Simulation summary

Within HSE, a Bi atom occupying a S lattice site (BiS) in wurtzite cadmium sulphide in P6_3mc is found to have a d_min(Bi–S), q = +3 of 2.74 Å, a magnitude of the Bi displacement from its lattice site for defect charge +3 of 2.28 Å, a d_min(Bi–Cd), q = +1 of 2.84 Å, a magnitude of the Bi displacement from its lattice site for defect charge +1 of 0.08 Å, a d_min(Bi–Cd), q = 0 of 2.77 Å and a magnitude of the Bi displacement from its lattice site for defect charge 0 of 0.07 Å.